DFT results

Calculations on the reaction CH3CH2C* → CH3CHC* + H* on Si-terminated tetragonal MoSi2(112) with harmonic transition-state theory on rev-vdW-DF2 (remark: this method missed its lab check on barriers) yield a log10 k$_{fwd}$ (s⁻¹) at 200 °C of 2.4, a log10 k$_{fwd}$ (s⁻¹) at 300 °C of 4.2 and a log10 k$_{fwd}$ (s⁻¹) at 400 °C of 5.5.
Calculations on a polar tetragonal (P4mm) PbZr$_{0.5}$Ti$_{0.5}$O$_3$(001) slab between the (001) faces of two short-circuited platinum electrodes (17 cation planes thick, ending in (Zr,Ti)O2, ordered alloy, fcc Pt strained to fit the film, abrupt single-domain model, planes counted from the interface that the polarization points away from) with r2SCAN+rVV10 (remark: not checked against measurements) yield an average cation Bader charge in cation layer 1 of 2.39 e, an average cation Bader charge in cation layer 2 of 1.41 e, an average cation Bader charge in cation layer 3 of 2.46 e, an average cation Bader charge in cation layer 4 of 1.40 e, an average cation Bader charge in cation layer 5 of 2.46 e and an average cation Bader charge in cation layer 6 of 1.40 e.
With harmonic transition-state theory on r2SCAN+rVV10//rev-vdW-DF2, we obtain for CH$_3$CCHC(CH$_2$)O(a) → CH$_3$CCHCCH$_2$(a) + O(a) on the Si-terminated (111) face of NiSi$_2$ (remark: the same calculation in rev-vdW-DF2 missed its lab check on barriers; the barrier may be too low, as DFT didn't follow the whole path) a log10 k$_{fwd}$ (s⁻¹) at 200 °C of 3.1, a log10 k$_{fwd}$ (s⁻¹) at 300 °C of 4.9, a log10 k$_{fwd}$ (s⁻¹) at 400 °C of 6.2 and a log10 of the reverse rate constant in s⁻¹ at 300 °C, per site at unit coverages of 6.1.
Calculations on substitutional Si solute on the Mo site at a coherent (112) twin boundary in Mo (molybdenum) (Im$\bar{3}$m) with PBEsol on r2SCAN geometries (remark: not checked against measurements) yield a ΔE$_{seg}$ (site adjacent to the fault plane, nearest position, negative = segregation favored) of -0.002 eV and a segregation energy at the lowest-energy site near the fault (negative = bound) of -0.157 eV.